formula & space group & case & method & remark & result \\
\hline
tantalum disilicide & P6222, No. 180 & freestanding 0.22 nm (0001) film, 1-atomic-layer slab, [11-20] transport direction, 300 K & DFT (r2SCAN) & not checked against measurements; the relaxation wasn't fully converged; magnetic here, unlike the bulk, perhaps spuriously; the density wasn't fully converged & ballistic conductance per width 4.19 G₀/nm; ballistic conductance per cross-sectional area 1.49 ×10¹⁵ S/m²; ratio to the bulk's ballistic conductance per area 3.98; ratio to the bulk's conductivity (at the same constant relaxation time) 5.92; share of the ballistic conductance in the majority spin channel 30 % \\
osmium monosilicide & Pm-3m, No. 221 & freestanding 3.09 nm (100) film, conduction along [011] at 300 K, 21 layers of atoms, each face ending in silicon & DFT (r2SCAN) & not checked against measurements; magnetic here, unlike the bulk, perhaps spuriously; functionals differ widely on its moments; another spin state competes & ballistic conductance per width 17.0 G₀/nm; ballistic conductance per cross-sectional area 0.428 ×10¹⁵ S/m²; ratio to the bulk's ballistic conductance per area 0.935; ratio to the bulk's conductivity (at the same constant relaxation time) 0.654; share of the ballistic conductance in the better-conducting spin channel 50 % \\
platinum dialuminide & Fm-3m, No. 225 & freestanding 1.46 nm (110) film, number of atomic layers: 7, T: 300 K, transport axis: [001] & PBEsol on rescaled r2SCAN geometries & not checked against measurements & ballistic conductance per width 13.1 G₀/nm; ballistic conductance per cross-sectional area 0.693 ×10¹⁵ S/m²; ratio to the bulk's ballistic conductance per area 0.752; ratio to the bulk's conductivity (at the same constant relaxation time) 0.538 \\
titanium mononitride & Fm-3m, No. 225 & freestanding 1.06 nm (100) film, slab of 5 atomic layers, ordered N adlayer (5.6 atoms/nm²) on the top surface, 300 K, transport along [011] & DFT (r2SCAN) & not checked against measurements; the adsorbed layer is unstable against desorbing as molecules & ballistic conductance per width 14.7 G₀/nm; ballistic conductance per cross-sectional area 1.07 ×10¹⁵ S/m²; ratio to the bulk's ballistic conductance per area 0.854; ratio to the bulk's conductivity (at the same constant relaxation time) 0.722; ratio to the clean film's ballistic conductance (along the same crystal direction) 0.839 \\
cobalt & P63/mmc, No. 194 & freestanding 1.1 nm (11-20) film, number of atomic layers: 9, T: 300 K, transport axis: [1-100] & DFT (PBEsol) & not checked against measurements; a lower magnetic state may have been missed & ballistic conductance per width 10.8 G₀/nm; ballistic conductance per cross-sectional area 0.761 ×10¹⁵ S/m²; ratio to the bulk's ballistic conductance per area 0.700; ratio to the bulk's conductivity (at the same constant relaxation time) 0.758; share of the ballistic conductance in the majority spin channel 63 % \\
AuAl2 & Fm-3m & free-standing 1.73 nm thick (111) film, 15 atomic layers, both faces Al-terminated and cut 0.87 Å above the next Au layer, 300 K, current along [10-1] & DFT (r2SCAN) & not checked against measurements & ballistic conductance per width (Fermi level shifted by -0.2 eV) 13.6 G₀/nm; ballistic conductance per width (Fermi level shifted by -0.1 eV) 14.1 G₀/nm; ballistic conductance per width (Fermi level shifted by +0.1 eV) 13.6 G₀/nm; ballistic conductance per width (Fermi level shifted by +0.2 eV) 12.6 G₀/nm \\
NbAs & I41md & free-standing 1.13 nm thick (112) film, 10 atomic layers, unlike faces with the top one Nb-terminated, with 3.2 N atoms/nm² adsorbed in an ordered layer on the top face, 300 K, current along [11-1] & PBEsol + non-self-consistent spin-orbit coupling on rescaled r2SCAN geometries & not checked against measurements; functionals differ widely on its moments & ballistic conductance per width 2.79 G₀/nm; ballistic conductance per cross-sectional area 0.193 ×10¹⁵ S/m²; ratio to the bulk's ballistic conductance per area 6.73; ratio to the bulk's conductivity (at the same constant relaxation time) 4.09 \\
hafnium disilicide & Cmcm, No. 63 & freestanding 1.18 nm (110) film, atomic layers: 20, termination: Si on both faces, as-cut spacing to next Si layer: 0.38 Å, temperature: 300 K, transport direction: [001] & DFT (r2SCAN) & not checked against measurements & ballistic conductance per width 4.59 G₀/nm; ballistic conductance per cross-sectional area 0.301 ×10¹⁵ S/m²; ratio to the bulk's ballistic conductance per area 0.721; ratio to the bulk's conductivity (at the same constant relaxation time) 0.410 \\